Computed values

cubic Mn₃Cr₈Si₅ (Pm3̄m) was studied in DFT-HSE06, where its calculated bandgap energy equals 0.00 eV. tetragonal CdInGaSiAs₄ (I4̄) was studied in evGW0@r²SCAN, where its calculated bandgap energy equals 1.18 eV. Ni_Ga⁰ in tetragonal FeCoNiGa (I4̄m2) (supercell size: 32 atoms) was studied in DFT-PBEsol, where its D(E) averaged from about 0.4 eV below to about 0.4 eV above E_F equals 0.707 states/eV per atom, its spin polarisation in the vicinity of the Fermi level equals -41.52 %, its total magnetization of the cell equals 32.99 μ_B and its maximum site-projected spin moment equals 2.709 μ_B. Within DFT-r2SCAN, Ru_In in cubic PdIn (Pm3̄m) (1 out of 16) is found to have a D(E) averaged from about 0.4 eV below to about 0.4 eV above E_F of 0.412 states/eV per atom. monoclinic Cd₂HgSe₂Te (Cm) was studied in PET-OMat-S (machine-learned potential), where its E_form equals -0.43 eV atom⁻¹. Sb_Fe⁰ in cubic BaFe₄Sb₁₂ (Im3̄) (supercell size: 34 atoms) was studied in PBEsol+DMFT, where its largest persistent d-electron local moment in the paramagnet equals 0.232 μ_B and its largest equal-time local magnetic moment of any d shell equals 1.658 μ_B. orthorhombic Sr₂PdO₄ (Pbam) was studied in DFT-HSE06, where its unit-cell parameter a equals 6.078 Å, its unit-cell edge length b equals 9.862 Å, its unit cell dimension c equals 3.281 Å, its density ρ equals 5.837 g/cm^3, its ⟨d_NN⟩ equals 2.144 Å and its minimum interatomic distance equals 1.999 Å. Within DFT-HSE06, the (001) monoclinic Ti₃Rh₂Pt₂ surface (C2/m) (film thickness 6.3 Å) is found to have a work function of 4.45 eV. A neutral Nb-on-Ta antisite in TaNbSn (I4mm) (27-atom cell) was studied in r²SCAN+SOC, where its D(E) averaged from about 0.4 eV below to about 0.4 eV above E_F equals 0.458 states/eV per atom. Sn_Mg in tetragonal Mg₂Pt₉Ag (P4/mmm) (1 out of 8) was studied in r²SCAN+SOC (remark: doubtful: it includes the strain energy of another functional's geometry), where its substitution energy E_sub equals 1.16 eV. Within HSEsol, the (001) tetragonal NbAu₄ surface (I4/mmm) (film thickness 10.2 Å) is found to have a calculated bandgap energy of 0.00 eV. the (101) tetragonal MnRh₅In₄ surface (P4/mmm) (film thickness 9.3 Å) was studied in DFT-r2SCAN, where its work function equals 3.83 eV.